| Compound | Theory | Remark | Result |
|---|---|---|---|
| gas-phase reaction Si(NEtMe)4 + H2S → Si(NEtMe)3(SH) + HNEtMe | PBE0-D3(BJ) | not checked against measurements | ΔH_298K for the reaction -3.6 kJ/mol; ΔS(298 K, 1 bar) for the reaction 45 J/(mol K) |
| insertion TiCl4(g) + SiF2(g) → Ti(SiClF2)Cl3(g) | r2SCAN-D4//ωB97X-D3(BJ) | the same calculation in ωB97M-V missed its lab check on transition metals' reaction enthalpies | 298 K reaction enthalpy -72.5 kJ/mol |